Simulation summary

## IrGe (Pnma)
PBEsol results
net magnetization: 0.00 μB per atom

## ScNi4Au(211) surface (F-43m)
r²SCAN results
surface energy: 2.08 J/m2

## CsSnSbTe3 (P21/m)
r2SCAN+rVV10 results
enthalpy of formation: -0.53 eV per atom

## In2BiSe(10-10) surface (P-3m1)
r2SCAN+rVV10 results
surface energy: 0.45 J/m2